Computed values

Within RPBE//rev-vdW-DF2, AlClI adsorbed on Al-terminated Al3Ta(110) (remark: the same calculation in rev-vdW-DF2 missed its lab check) is found to have a formation energy w.r.t. Al(s) + HCl(g) + HI(g) + H<sub>2</sub>(g) of -2.63 eV.
an isolated Mo adatom on Ru(0001) with 25% Al in the top layer was studied in RPBE (remark: the same calculation in r2SCAN+rVV10 missed its lab check on metal adatoms; the added element's arrangement is assumed), where its adsorption energy relative to the free atom (negative = bound) equals -4.806 eV.
Within HSE06 on r2SCAN geometries, a Ga atom (neighbours O at 1.82, 1.83 and 1.83 Å; H at 1.66 Å; nearest metal Ga at 2.84 Å; 1.66 Å from the defect) at an O vacancy holding one H (charge 0; as H on metal; the missing O was bonded to 1 Ga and 2 Zn; nearest metals Zn at 1.9 Å, Ga at 1.9 Å, Zn at 2.2 Å, Ga at 2.8 Å and Zn at 2.9 Å) in amorphous InGaZnO4 (remark: not checked against measurements; a learned potential made the glass; the structure isn't a minimum in HSE06; this method's Ga and In couplings were 30 to 70% too small in two measured radicals; the isotropic part lacks core polarization; this form is never the stable one in HSE06) is found to have a ⁶⁹Ga isotropic hyperfine coupling constant of 195 MHz, a principal ⁶⁹Ga hyperfine coupling constant of smallest magnitude of 183 MHz, a principal ⁶⁹Ga hyperfine coupling constant of intermediate magnitude of 183 MHz and a ⁶⁹Ga HFC tensor principal value of greatest magnitude of 220 MHz.
the gas-phase dissociative electron attachment e⁻ + HfBr(NMe2)3 → HfBr(NMe2)2 + NMe2⁻ was studied in ωB97M-V//ωB97X-D3(BJ) (remark: not checked against measurements), where its thermochemical onset at 0 K equals 3.79 eV.
The reaction Ru(tmm)(CO)3 → Ru(tmm)(CO)2* + CO (Ru(tmm)(CO)3 = tricarbonyl(trimethylenemethane)ruthenium) at a full inhibitor layer of aniline (bound by aniline + OH* → C6H6N* + H2O; 4.2 per nm²) on model native oxide of Cu: Cu<sub>2</sub>O(100), bridging OH coverage 5.6 per nm² (1.43 nm² surface unit cell, gas-phase pressure of 10 Pa) was studied in transition-state theory on HSE06-D3(BJ)//r2SCAN+rVV10 (remark: not checked against measurements; from a constrained structure, not a true saddle; the final products' energy is unknown; with estimated vibrations), where its log10(r<sub>net</sub> / s⁻¹) per site at 150 °C, competing reactions neglected equals -50.0, its log10(r<sub>net</sub> / s⁻¹) per site at 250 °C, competing reactions neglected equals -40.7 and its log10(r<sub>net</sub> / s⁻¹) per site at 350 °C, competing reactions neglected equals -34.4.
Within CCSD(T)//ωB97X-D3(BJ), Br atom elimination from SnF<sub>2</sub>Br<sub>2</sub> upon gas-phase electron capture to leave the SnF<sub>2</sub>Br⁻ anion (remark: not checked against measurements) is found to have a thermochemical onset at 0 K of -1.07 eV.
Within r2SCAN+SOC + Boltzmann transport, hexagonal Laves phase ScRu<sub>2</sub> (remark: the same calculation in r2SCAN missed its lab check; the mean free path is too short for Boltzmann transport to be reliable) is found to have an EMFP at 295 K, ∥ a (ρλ product / phonon-limited resistivity) of 1.65 nm, a c-axis electron mean free path at 295 K, ρλ/ρ<sub>ph</sub> of 1.38 nm, a current-weighted electron mean free path along the a axis at 295 K of 2.01 nm and a λ<sub>e</sub> along c (current-weighted, T = 295 K) of 1.54 nm.
P42/nmc tetragonal ZrO<sub>2</sub> containing 6.25% cerium on the metal sites (epitaxially strained to the (001) plane of the polar phase at 0% biaxial strain, in its own lowest-energy orientation, single Zr<sub>30</sub>Ce<sub>2</sub>O<sub>64</sub> SQS) was studied in r2SCAN+rVV10 (remark: not checked against measurements), where its mean electronic dielectric constant equals 5.20.
the gas-phase reaction BiH2(OtBu) → BiH + tBuOH was studied in PBE0-D3(BJ) (remark: not checked against measurements; spin-orbit coupling is treated only roughly), where its ΔrH(298 K) equals -4.2 kJ/mol and its reaction entropy change at 298 K, 1 bar equals 137 J/(mol K).
The reaction Al* + 3 F* + Si(CH3)3(OCH3)(g) → Al vacancy + AlF2(OCH3)(g) + SiF(CH3)3(g) at a top Al atom (originally bonded to 2 O and 2 F) on a-Al<sub>2</sub>O<sub>3</sub> with 7.2 F/nm² (cell area 1.11 nm²) was studied in ωB97M-V//r2SCAN+rVV10 (remark: r2SCAN+rVV10 missed its lab check on which materials etch; one patch of a glass that a learned potential made; the surface is metastable, as it has a lower form), where its net reaction energy per atom removed equals 3.10 eV.
polar orthorhombic (Pca21) Hf0.5Zr0.5O2 with Ti on 25% of the cation sites (stress-free, one quasi-random Hf12Zr12Ti8O64 cell, single domain, axis 1 the long one and 3 along the polarization as counted from fluorite) was studied in LDA (remark: not checked against measurements), where its piezoelectric charge coefficient (d33) equals -2.6 pm/V, its piezoelectric charge coefficient (d31) equals -5.8 pm/V, its piezoelectric charge coefficient (d32) equals -2.8 pm/V, its piezoelectric charge coefficient (d15) equals -6.7 pm/V, its piezoelectric charge coefficient (d24) equals 11.9 pm/V and its d33,f (clamped film, along c) equals -5.02 pm/V.
An O atom (bonded to 2 In and 2 Ga; 2.50 Å from the defect) at an O vacancy holding one H (charge +1; as H on metal; the missing O was bonded to 1 In and 3 Ga; nearest metals Ga at 2.0 Å, In at 2.3 Å, Ga at 2.4 Å, Ga at 2.9 Å and In at 3.6 Å) in amorphous InGaO_x (In/Ga = 1/5) was studied in r²SCAN (remark: such values missed their lab check; a learned potential made the glass), where its C_Q(¹⁷O) equals -2.62 MHz and its asymmetry parameter of the nuclear quadrupole interaction equals 0.52.
Within HISS, a Tc atom occupying a Ga lattice site in Ga1 P1 (total spin moment of 0 μB in the 0 charge state and 1 μB in the -1 charge state) (remark: such barriers missed their lab check, and real ones can be far lower) is found to have a Marcus barrier height for electron trapping at the defect with charge 0 of 0.26 eV.
A C atom occupying an O lattice site in anatase TiO<sub>2</sub> (I4<sub>1</sub>/amd) (at the chemical-potential limit giving the lowest formation energy, Δμ(C) = 0 eV, Δμ(O) = -3.96 eV (elemental references)) was studied in r2SCAN with HSE06 band edges (remark: an unsure finite-size correction; not checked against measurements), where its formation energy E<sub>f</sub> of the defect with charge +6 for a Fermi level at the top of the valence band equals -14.86 eV and its defect formation energy with E<sub>F</sub> halfway between the VBM and CBM equals -3.97 eV.
Within CCSD(T)//ωB97X-D3(BJ), gaseous (COF)2 (name: oxalyl fluoride) is found to have an ionisation energy (vertical) of 12.58 eV, an AIE of 12.14 eV and an adiabatic electron affinity of 1.34 eV.
one Mn atom on free-standing monolayer 1H-WS2 with two neighbouring empty S columns (where it lands, in a periodic sheet of 77 atoms) was studied in HSE06+rVV10 on r2SCAN+rVV10 geometries, where its energy of the highest occupied state referenced to the atom-side vacuum level equals -5.57 eV and its ε<sub>LUMO</sub> relative to E<sub>vac</sub> on the atom's side equals -4.47 eV.